Calculated properties

Calculations on TiMnFe4 (F-43m) with PBEsol yield an electronic DOS in a window of about ±0.2 eV centered on the Fermi energy of 0.849 states/eV per atom, a near-E_F spin polarization of 16.41 % and a largest atomic spin magnetic moment of 3.186 Bohr magnetons.
With HSE06, we obtain for trigonal C₆GeSi₅ (P3m1, no. 156) (remark: doubtful: it includes the strain energy of another functional's geometry) a ΔE_f of 0.50 eV atom⁻¹.
With HSE06, we obtain for monoclinic Ru₂As₃P (Pm, no. 6) ((001) biaxial strain, ε = +2.4%) a V/N of 16.5 Å³ per atom.
With mBJ, we obtain for orthorhombic PbS (lead sulfide) (Cmcm, no. 63) (external pressure of 6 GPa) a median of the energy distribution of optical transitions of 3.834 eV.